Computed values

DFT (r2SCAN) run on PbAs2O6 (space group P-31m), Ti substituting for As, 1 in 6 finished: unit-cell edge length a = 4.963 Å, length of lattice vector c = 5.295 Å, doped-site bond distance d_avg, averaged over the 6 nearest neighbours = 1.962 Å, relative change in mean atomic volume = -1.457 %
MACE-MPA-0+D3(BJ) (machine-learned potential) run on SnZnO₃ (space group C2/m, No. 12), (001) slab, 18.0 Å film finished: γ_surf = 0.9 J/m2
DFT-PBE run on InGaPAs (space group Pmm2), Pb substituting for In, under -1% of biaxial strain in the (001) plane ({001} on the underlying tetragonal axes), 1 in 8 finished: unit-cell edge length a = 4.070 Å, b-axis length = 4.097 Å, length of lattice vector c = 6.008 Å, doped-site bond distance d_avg, averaged over the 4 nearest neighbours = 2.732 Å, relative change in mean atomic volume = 1.190 %
HSE06@PBE run on stishovite (SiO₂) (space group P4₂/mnm, No. 136), (101) slab, 4.5 Å film finished: ionization potential = 8.9 eV [experiment: SiO2 (amorphous): ionisation energy 9.4 eV]
DFT-PBEsol run on CuAu, (110) thin film, about 10 Å thick, with Ti for the outermost Au (remark: doubtful) finished: average DOS within approximately ±0.2 eV of the Fermi level = 1.014 states/eV per atom
rev-vdW-DF2 run on InGa5Te6 (space group Cm), sheet, 1 layer finished: E_f = -0.2 eV atom⁻¹
revTPSS run on chalcopyrite InAgS₂ (space group I4̄2d, No. 122), (110) slab, 8.2 Å film finished: ionization potential = 5.8 eV
hybrid DFT (HSE06) run on VNbSnS₆ (space group Cm, No. 8), two-dimensional (2D) nanosheet, 2 layers finished: magnetic moment = 0.2 Bohr magnetons per atom